DFT results

- Zr4Ru7As6 (space group Im-3m): r2SCAN, with independent particles film extinction coefficient at 365 nm 3.30, optical constant n of the film at a wavelength of 365 nm 3.37
- Bi2SnS4 (space group Pnma): r2SCAN with the gap of HSE06, with independent particles film extinction coefficient at 365 nm 2.65, optical constant n of the film at a wavelength of 365 nm 4.17
- Zr$_{2}$CoNiGeSb (space group R3m): r2SCAN with the gap of HSE06, with independent particles film extinction coefficient at 365 nm 2.78, optical constant n of the film at a wavelength of 365 nm 4.39
- W$_{5}$NiIr$_{4}$ (space group P4/m): r2SCAN, with independent particles film extinction coefficient at 365 nm 3.54, optical constant n of the film at a wavelength of 365 nm 3.31
- TaIrSi (space group F-43m): r2SCAN+rVV10 with the gap of HSE06, with independent particles film extinction coefficient at 365 nm 2.02, optical constant n of the film at a wavelength of 365 nm 5.02
- Sc5Zr4TiCo5Ni5As10 (space group R3m): r2SCAN with the gap of HSE06, with independent particles film extinction coefficient at 365 nm 2.55, optical constant n of the film at a wavelength of 365 nm 3.89
- GaAlSb2 (space group P-4m2): r2SCAN with the gap of HSE06, with independent particles film extinction coefficient at 365 nm 1.56, optical constant n of the film at a wavelength of 365 nm 4.16
- MgTa$_{2}$S$_{4}$ (space group Pnnm): r2SCAN with the gap of HSE06, with independent particles film extinction coefficient at 365 nm 1.56, optical constant n of the film at a wavelength of 365 nm 2.73